Calculated properties

* trigonal FORu in P3m1, trigonal: r2SCAN+rVV10 ΔHf -1.19 eV/atom
* BaMgF4 in Cmc21: r2SCAN+D3(BJ)-ATM (remark: doubtful: it includes the strain energy of another functional's geometry) ΔHf -4.05 eV/atom
* orthorhombic BeCd4SSe4 in Imm2, orthorhombic: r²SCAN ΔHf -0.76 eV/atom
* tetragonal N3Y2Zr in I4/mmm, tetragonal: PBEsol ΔHf -1.88 eV/atom
* monoclinic BrCl2NbO in C2/m, monoclinic: r2SCAN+D3(BJ) ΔHf -1.87 eV/atom
* orthorhombic ordered Ba0.25Sr0.75Sn0.25Ge0.75 in Pmm2, orthorhombic: MS-PBEl (remark: doubtful: it includes the strain energy of another functional's geometry) ΔHf -0.62 eV/atom
* rhombohedral ordered SrMg0.5Zn0.5 in R3m, rhombohedral: PBEsol ΔHf -0.03 eV/atom
* tetragonal HfInZr in I4mm, tetragonal: r2SCAN+SOC ΔHf -0.26 eV/atom
* monoclinic CdCsNaO2 in C2/m, monoclinic: LDA ΔHf -1.31 eV/atom
* tetragonal Ag2BiGaSe4 in I-4, tetragonal: WC ΔHf -0.24 eV/atom
* orthorhombic Br3Cs2F3KMo in Fmm2, orthorhombic: BEEF-vdW ΔHf -2.12 eV/atom
* Sr2Mn3As2O2 in I-4m2: r²SCAN ΔHf -1.68 eV/atom
* monoclinic ordered Sc0.5Ga0.25Al0.25N in P2/m, monoclinic: TM (remark: doubtful: it includes the strain energy of another functional's geometry) ΔHf -1.32 eV/atom
* orthorhombic PtTiZn in Cmcm, orthorhombic: HSE06 ΔHf -0.82 eV/atom
* trigonal S4Se2Sn3 in P3m1, trigonal: r2SCAN+D3(BJ) ΔHf -0.54 eV/atom
* orthorhombic C3Ta2Zr in Immm, orthorhombic: MACE-MPA-0 (machine-learned potential) ΔHf -0.76 eV/atom
* cubic AlGaRuZn in F-43m, cubic: r²SCAN ΔHf -0.12 eV/atom
* rhombohedral GeSbTe3 in R-3, rhombohedral: HSE06+D3(BJ) ΔHf -0.09 eV/atom
* TiCu2 in Fd-3m: PBEsol ΔHf -0.03 eV/atom
* rhombohedral ordered AlP0.6As0.2Sb0.2 in R3m, rhombohedral: HSE06 ΔHf -0.57 eV/atom
* orthorhombic ordered Ba0.5Sr0.5Ni2 in Immm, orthorhombic: r2SCAN+rVV10 ΔHf 0.12 eV/atom
* tetragonal Cu2W in I4/mmm, tetragonal: r²SCAN ΔHf 0.27 eV/atom
* cubic Au3In8Ni in Pm-3m, cubic: LDA ΔHf -0.25 eV/atom
* cubic MoNi4Pd in F-43m, cubic: r²SCAN ΔHf -0.02 eV/atom